PBEsol gives Sr3Ca3Nb2O8 (Fmmm) an average bond length from Sr to its 6 closest atoms of 2.408 angstrom.